First-principles data

C4CsKN4Ni (C2/c) by r2SCAN => calculated bandgap energy 3.4 eV
MgSb3 (Cmcm) by r2SCAN+rVV10 => interband part of Im ε(ω) at a photon energy of 0.5 eV 42, interband part of Im ε(ω) at a photon energy of 0.75 eV 23, interband part of Im ε(ω) at a photon energy of 1 eV 21, interband part of Im ε(ω) at a photon energy of 1.25 eV 31, interband part of Im ε(ω) at a photon energy of 1.5 eV 40, interband part of Im ε(ω) at a photon energy of 2 eV 26
Br8Co2Cs3K (P-3m1) by r2SCAN+U+rVV10 shifted to the HSE06 gap => direct absorption onset at α = 1 μm⁻¹ 4.33 eV, calculated onset–gap separation (E_onset − E_gap) 0.12 eV, direct absorption onset at α = 10 μm⁻¹ 4.58 eV, optical absorption coefficient for vertical transitions at a wavelength of 589 nm 0.00 per μm, limiting efficiency of a 0.5-micrometre-thick solar cell based on the direct absorption spectrum 0.0 %
O8S2SrZn (R-3) by r2SCAN shifted to the HSE06 gap => ordinary refractive index at 589 nm 1.70, refractive index for 589 nm light polarised parallel to the c-axis 1.69